DFT results

r²SCAN+U run on Ga1 Mo3 O6 (#206) finished: magnetic moment = 0.0 μB per atom
r²SCAN run on Cd2 In1 Li4 S8 V1 (#3) finished: magnetic moment = 0.0 μB per atom
r²SCAN run on P1 V1 Zr1 (#189) finished: magnetic moment = 0.5 μB per atom
HSE06 run on Bi1 O4 Ru1 (#63) finished: magnetic moment = 0.0 μB per atom